DFT results

Crystal & Case & Method & Remark & Log10 of the net rate per site in s⁻¹, ignoring competing reactions (150 °C) & Log10 of the net rate per site in s⁻¹, ignoring competing reactions (250 °C) & Log10 of the net rate per site in s⁻¹, ignoring competing reactions (350 °C) & Log10 of the net rate per site in s⁻¹, ignoring competing reactions (450 °C) \\
\hline
methyl-terminated amorphous SiO$_{2}$ with residual OH (2.8 Si-CH$_{3}$ and 1.4 OH per nm²), a model of SiOCH & reaction RuCpEt(CO)2 → Ru(C5H5)Et(CO)* + CO (RuCpEt(CO)2 = dicarbonyl(cyclopentadienyl)(ethyl)ruthenium), surface cell area 1.45 nm², p = 10 Pa & transition-state theory on ωB97M-V//r2SCAN+rVV10 & r2SCAN+rVV10 missed its lab check on sticking probabilities; one patch of a glass that a learned potential made; the slab may have a lower form; with estimated vibrations & -18.3 & -15.1 & -12.9 & -11.3 \\